Calculated properties

V3Ru2 [P4/mmm], +2% (110) biaxial strain, out-of-plane dimension fixed by r²SCAN → mean distance to the nearest neighbour 2.578 Å, shortest distance from V to its first shell of neighbours 2.566 Å, longest distance from V to its first shell of neighbours 3.084 Å
Pd4In3 [I4/mmm], constrained to the Ag4In3 lattice by r²SCAN → mean distance to the nearest neighbour 2.802 Å, mean distance from the Pd site to its 10 nearest neighbours 2.982 Å
Fe3PtPdNi7 [Pmmm], shear strain of +1.8% between the [010] and [001] directions by r²SCAN → mean distance to the nearest neighbour 2.480 Å, shortest distance from Pd to its first shell of neighbours 2.594 Å, longest distance from Pd to its first shell of neighbours 2.686 Å
VInSbF6 [P3], magnetic ordering: UUD by rev-vdW-DF2 → mean distance to the nearest neighbour 2.120 Å
FeTlO3 [R-3], shear strain of +1.5% between the [1-100] and [11-20] directions by r²SCAN → mean distance to the nearest neighbour 1.954 Å, shortest distance from Fe to its first shell of neighbours 1.840 Å, longest distance from Fe to its first shell of neighbours 1.850 Å
MgLaNi2Ga2 [P-3m1], +2.4% (0001) biaxial strain, out-of-plane dimension fixed by r²SCAN → mean distance to the nearest neighbour 2.617 Å, shortest distance from Mg to its first shell of neighbours 2.682 Å, longest distance from Mg to its first shell of neighbours 2.868 Å
Na5PO4Te [P4/nmm], on the lattice of Ag5PO4Te by HSE → mean distance to the nearest neighbour 1.965 Å, mean distance from the Na site to its first shell of neighbours 2.235 Å
GaSH [Amm2], constrained to the GaSF lattice by HSE06+D3 → mean distance to the nearest neighbour 1.761 Å, mean distance from the H site to its first shell of neighbours 1.533 Å
AlScPt2Ga2 [P-3m1], constrained to the MgScPt2Ga2 lattice by r²SCAN → mean distance to the nearest neighbour 2.655 Å, mean distance from the Al site to its 14 nearest neighbours 2.905 Å
ordered Mg0.25Zn0.75O [Pmc21], shear strain of +4.5% between the [010] and [001] directions by r²SCAN → mean distance to the nearest neighbour 1.969 Å, shortest distance from O to its first shell of neighbours 1.955 Å, longest distance from O to its first shell of neighbours 1.990 Å
ScPtCo2 [P4/mmm], udud magnetic order by GGA-PBEsol → mean distance to the nearest neighbour 2.663 Å
BiTl2FeO6 [P1], spins up-up-down by GGA-PBEsol → mean distance to the nearest neighbour 2.096 Å